Simulation summary

Calculations on BaFe12O19 [P63/mmc, No. 194] with HSEsol yield a net magnetic moment μ of 0.62 Bohr magnetons per atom. In experiments on it, the saturation moment per atom is 0.625 μB (M-type hexaferrite, magnetoplumbite).
With MS2, we obtain for hcp CrH (remark: in its own antiferromagnetic order) a net magnetic moment μ of 0.00 Bohr magnetons per atom.